Calculated properties

sodium uranium arsenide (Na2UAs2) (No. 164) by r2SCAN (remark: the magnetic order is undecided) -> maximum on-site magnetic moment 2.15 μ_B, saturation magnetization 0.00 T, spin polarization ratio at the Fermi energy (absolute value) 0.0 %, energy change from FM to the most stable non-FM ordering 0.0 meV per magnetic atom